formula & space group & case & theory & remark & result \\
\hline
IGZO & R3m & Au incorporated on the Ga sublattice (AuGa), ordered model, neutral, 1e20 defects/cm³ & HSE06 (partly with r2SCAN force constants) + T-matrix and Boltzmann transport & the same calculation in r2SCAN missed its lab check; the real, disordered material conducts heat much less well & ⟨τ_ph-def⁻¹⟩ at 0.5 THz (IFC perturbation only) 0.013 ns⁻¹; ⟨τ_ph-def⁻¹⟩ at 1 THz (IFC perturbation only) 0.20 ns⁻¹; ⟨τ_ph-def⁻¹⟩ at 1.5 THz (IFC perturbation only) 1.1 ns⁻¹; ⟨τ_ph-def⁻¹⟩ at 2 THz (IFC perturbation only) 6.5 ns⁻¹; ⟨τ_ph-def⁻¹⟩ at 3 THz (IFC perturbation only) 50 ns⁻¹; ⟨τ_ph-def⁻¹⟩ at 4 THz (IFC perturbation only) 44 ns⁻¹ \\
[Sn(C3H2O4)(OH)2(H2O)2] species in an aqueous medium & - & octahedral, singlet, ligand bound by 2 carboxyl O; ligand, in any protonation state: malonate & B3LYP-D4/C-PCM with 12 explicit outer waters & - & average distance from tin to the coordinated carboxyl oxygen 2.097 Å; average Sn–O distance to the hydroxo ligands 2.018 Å; mean Sn–O(H2O) bond length 2.137 Å; number of hydrogen bonds donated to outer-sphere water molecules 5; number of H-bonds accepted from outer-shell waters 4 \\
surface-bound CN on IrSi (011) in the b < a < c axis setting, Si-terminated & - & - & rev-vdW-DF2 & - & shortest C–Ir bond length between adsorbate and surface 1.95 Å; shortest N–Si bond length between adsorbate and surface 1.91 Å; intra-adsorbate C–N bond length 1.21 Å \\
Ru at the coincidence interface of Cu(111) with N-terminated TiN(111) & - & one solute atom per 0.66 nm², matched at 4:3 surface cells, rotated by 30°, TiN strained by -2.4% and -2.4% & RPBE & the same calculation in r2SCAN missed its lab check; an idealized interface, with no sites tried inside the TiN; the two sides sheared, so it depends on the coverage & solute-induced change in the work of separation per solute atom in the Rice-Wang model, solute on the Cu side after fracture (negative = embrittling) 0.48 eV \\
cleavage of the Ge–H bond in the Ge(GeH3)2(SiH3)–H cluster model of SiGe by OH⁻ in aqueous solution & - & 3 further explicit waters, etchant at 1 mol/L, direct path with no adduct & ωB97M-V/SMD//B3LYP-D4 & this method missed its lab check; the change with temperature is unreliable; ωB97M-V's barriers for Ge and SiGe are far above those from measured etch rates & maximum Gibbs energy rise from the reactants or any minimum to a later transition state at 80 °C 134.8 kJ mol⁻¹; log10 of the reaction rate per bond in 1/s from the Eyring equation at 80 °C with 1 M etchant -7.1 \\
layered hexagonal (held flat) GaN with Sc on 25% of the cation sites & - & clamped to the wurtzite phase's (0001) plane at -3% biaxial strain, one quasi-random Ga36Sc12N48 cell & r2SCAN+rVV10 & not checked against measurements & lattice constant a 3.169 Å; unit-cell dimension along the c axis 5.492 Å \\
interstitial H at the Σ9 (114)[1-10] symmetric tilt grain boundary in bcc Mo & - & one H atom per 0.21 nm² of boundary, pulled along its normal at 0 K with the lateral lattice held, 36-site bicrystal 4.5 Å across at its narrowest with boundaries 14 Å apart, strain counted from the clean bicrystal's length, tension positive & RPBE & - & normal stress at 13.5% strain 24.8 GPa \\
an adatom of Cl on free-standing monolayer MoSi2N4 & - & - & rev-vdW-DF2 & - & equilibrium charge state at midgap -1 e \\
hydroxylated ZnO (wurtzite) (0001), 5.6 bridging OH/nm^2 & - & reaction O-H* + AlCl3 → O-AlCl2* + HCl (first ligand exchange), 1.08 nm² cell & rev-vdW-DF2//r2SCAN+rVV10 & not checked against measurements; the polar slab has an unscreened field & overall reaction energy, from separated reactants to separated products -2.05 eV; energy change from the separated reactants to the separated products, at the energetically preferred site found -2.06 eV; energy of the adsorbed products relative to the separated reactants, before desorption -2.51 eV; energy required to desorb the gaseous product 0.45 eV \\
the aqueous cleavage of the Si-C bond of Si(OH)3-CH3 (a cluster model of a low-k organosilicate) by OH⁻ with N(CH3)4⁺ & - & 3 further explicit waters, etchant at 1 mol/L, its parts already together, associative path & r2SCAN-D4/SMD//B3LYP-D4 & this method missed its lab check; the change with temperature is unreliable; B3LYP-D4 and ωB97M-V disagree, so the saddle may be misplaced & common logarithm of the transition-state theory (TST) rate per bond per second with 1 molar pre-associated etchant at 80 °C -6.6 \\
thiophene adsorbed on a free monolayer of MoS2 & - & coverage 0.72 per nm², intact & r2SCAN+rVV10 & - & nearest nonbonded approach of adsorbate S to surface S 3.50 Å \\
initially clean MgO(100) with 8.5 adsorbed HCl molecules per nm² & - & reaction HCl(g) → HCl(surface, split or whole), 1.41 nm² cell & r2SCAN+rVV10 & not checked against measurements; a rebuilt layer, which a real surface needn't reach & cumulative average reaction energy up to this coverage, starting from zero -1.31 eV; coverage-averaged reaction energy, 5.7 nm⁻² → this coverage -1.13 eV \\
gaseous AlCl3(OH2) & - & name: aquatrichloroaluminium & binary-encounter-Bethe (BEB) theory on Hartree-Fock orbitals with an ωB97M-V threshold & not checked against measurements & total electron impact ionisation cross-section at 100 eV 13.3 Å²; total electron impact ionisation cross-section at 200 eV 10.4 Å²; total electron impact ionisation cross-section at 500 eV 6.00 Å²; total electron impact ionisation cross-section at 1000 eV 3.61 Å² \\
nickel disilicide & Fm-3m & freestanding 0.62 nm thick membrane with (111) surface orientation, made, 6 atomic layers, both faces Si-terminated and cut 0.78 Å above the next Ni layer, with 8 Cl atoms/nm² adsorbed in an ordered layer on the top face, 300 K, current along [10-1] & PBEsol on rescaled r2SCAN geometries & not checked against measurements & ballistic conductance per unit width G/W 5.55 G₀/nm; area-normalized ballistic conductance 0.691 ×10¹⁵ S/m²; ballistic conductance per unit area normalised by its bulk value 1.18; σ/σ_bulk (same constant τ) 1.08 \\
the reaction CH3NH2* → CH3* + NH2* on Ir(111) & - & - & rev-vdW-DF2 & a stray imaginary mode, so a lower structure may lie near & C-N separation at the saddle point for the dissociating bond 1.93 Å; imaginary frequency of the transition state (magnitude, rigid slab) 678 1/cm; Bader charge on the adsorbate in the transition state (net) 0.09 e; ZPE difference between transition state and initial state -0.14 eV \\
clean monoclinic HfO2(-111) & - & ordered monolayer of the sulfonic acid C8H18O3S (R-SO3H → RSO3* + H*, R = octyl, H* on a surface anion), 2.29 molecules per nm², 1 per cell & rev-vdW-DF2 & this kind of calculation missed its lab check; such changes were mostly too negative & work function shift relative to the uncoated surface, from the vacuum potential step in the absence of band bending -1.35 eV \\